First-principles data

| crystal | case | functional | remark | mixing energy relative to isostructural NbW3S4Se4 and NbW3Te4Se4 sheets [meV/atom] |
|---|---|---|---|---|
| NbW3TeS3Se4 | free-standing 2D crystal | LDA | doubtful: it includes the strain energy of another functional's geometry | 8.329 |